| crystal | symmetry | case | method | remark | specific surface energy [J m⁻²] |
|---|---|---|---|---|---|
| CuAl₂Se₄ | I-42m | (101) surface plane, 9.5 Å film | r²SCAN+SOC | doubtful: it includes the strain energy of another functional's geometry | 0.6 |
| Ca₂MgNi₂ | Immm | (100) surface plane, 6.2 Å film | PET-OMat-S (machine-learned potential) | - | 0.9 |
| K2NaCrH6 | Fm-3m | (110) surface, 11.4 Å film | DFT-PBEsol | - | 0.5 |
| IrPt₂ | P-3m1 | (10-10) surface plane, 16.7 Å film | DFT-PBEsol | - | 2.3 |